{"compound": "a free-standing (001) film of 6 cation layers cut from polar orthorhombic (Pca21) HfO2", "system": "polar axis c, with 1 × (O replaced by 2 F) on each face per 26 Å² cell, faces named by its polarization as cut", "method": "PBEsol on r²SCAN+rVV10 geometries", "remark": "not checked against measurements", "ΔE_bulk of the parent phase relative to the m-phase (P21/c) [meV per cation]": 60.0}